Simulation summary

When half-Heusler SnIrTa is calculated with r2SCAN with spin-orbit coupling, the spin splitting at the valence edge in r2SCAN is 65 meV, the Rashba coefficient of the valence edge in r2SCAN is 0.40 eV Å, the spin splitting at the conduction edge in r2SCAN is 0.000 meV, the Rashba coefficient of the conduction edge in r2SCAN is 0.00 eV Å and the valley splitting of the valence edge in r2SCAN is 0.000 meV. When Lu2NaHF6 (C2/m, #12) is calculated with DFT-r2SCAN, the volume is 12.4 Å³ per atom.